First-principles data

At the DFT-PBE level, an atomically thin sheet of GeSe (under an in-plane biaxial strain of -0.5%) (remark: doubtful) shows an IP of 5.62 eV.

According to PBE+D3, an atomically thin sheet of CaMgCl₄ has an IP of 8.53 eV.

According to DFT-PBEsol, a sheet of BiInSe3 (+3% biaxial strain in its plane) (remark: doubtful) has an IP of 5.90 eV.

At the DFT-PBEsol level, an atomically thin sheet of Sn₂GeMgO₄ (uniaxial strain of +1.6% parallel to the shortest primitive vector) (remark: doubtful) shows an IP of 4.63 eV.

At the DFT-HSE06 level, an atomically thin sheet of Sn₂SSe₃ (remark: doubtful) shows an IP of 6.67 eV.

According to HSEsol, a sheet of SnGeSe2 (+2.4% biaxial strain in its plane) has an IP of 5.44 eV.

At the DFT-PBEsol level, an atomically thin sheet of Sn₂AsPCl₂ (remark: doubtful) shows an IP of 5.74 eV.

At the DFT-PBE level, a sheet of MoSSe (remark: doubtful) shows an IP of 6.04 eV.

At the DFT-r2SCAN level, a sheet of TlGaS2 (+2% biaxial strain in its plane) (remark: doubtful) shows an IP of 7.02 eV.

According to DFT-PBEsol, a sheet of CrPSe4 (+3% biaxial strain in its plane) has an IP of 5.37 eV.

At the DFT-r2SCAN level, an atomically thin sheet of Sn₂SeS₃ (under an in-plane biaxial strain of +1.5%) shows an IP of 6.95 eV.

According to DFT-PBE, an atomically thin sheet of SnHf₂S₃Se₃ (under an in-plane biaxial strain of -3%) has an IP of 5.67 eV.

According to DFT-PBEsol, an atomically thin sheet of BSb has an IP of 4.57 eV.

According to DFT (LDA), a sheet of HfPtSe2Te2 (+0.75% biaxial strain in its plane) (remark: doubtful) has an IP of 5.01 eV.

According to revPBE+D3(BJ), an atomically thin sheet of PTeAsSe₂ (remark: doubtful: the k-points may have missed a band edge, or a crossing of bands) has an IP of 4.57 eV.

According to HSEsol, an atomically thin sheet of Ge₂SSe (under an in-plane biaxial strain of +2%) has an IP of 5.00 eV.

According to HSEsol, a sheet of HfS2 has an IP of 7.02 eV.

According to DFT-HSE06, a sheet of GeSb2SeTe3 (remark: doubtful: the step to a band edge, which was taken from another method's bands, may not hold here) has an IP of 5.13 eV.

According to r2SCAN+D3(BJ), an atomically thin sheet of Al₂TeSe (remark: doubtful) has an IP of 5.79 eV.

According to DFT-PBE, an atomically thin sheet of NbTaSe₂S₂I₄ (in-plane uniaxial ε = +3%, ⊥ shortest lattice translation) has an IP of 5.06 eV.

According to DFT (LDA), a sheet of ZnO has an IP of 4.48 eV.

According to DFT-PBE, a sheet of HfZr2S6 (+3% uniaxial strain in its plane, at right angles to a shortest lattice vector, other dimensions held) has an IP of 6.36 eV.

At the DFT-PBE level, a sheet of In3GaSe4 (+4% biaxial strain in its plane) shows an IP of 5.73 eV.

According to DFT-r2SCAN, an atomically thin sheet of SnZrHfS₆ (under an in-plane biaxial strain of -1.2%) has an IP of 6.88 eV.

According to revPBE, a sheet of GeBi2Te4 (+1.5% biaxial strain in its plane) (remark: doubtful) has an IP of 4.61 eV.

According to DFT-r2SCAN, an atomically thin sheet of TiSSe (lattice parameters set to HfSSe values) (remark: doubtful) has an IP of 5.98 eV.

At the revPBE level, an atomically thin sheet of SnGeTe₂ (remark: doubtful) shows an IP of 3.96 eV.

At the DFT-PBEsol level, an atomically thin sheet of GaSe shows an IP of 5.85 eV.

At the HSE06@PBE level, an atomically thin sheet of Ge₂SeTe shows an IP of 4.33 eV.

According to DFT-PBEsol, an atomically thin sheet of Bi₄SeTe₅ (in-plane uniaxial ε = +1.2%, ⊥ shortest lattice translation) has an IP of 5.39 eV.

At the LAK level, an atomically thin sheet of WSe₂ shows an IP of 5.20 eV.

According to PW91, an atomically thin sheet of PbO has an IP of 4.84 eV.